DFT results

BaRu$_{2}$AsP in I4mm by HSE12s => volume 20 Å³ per atom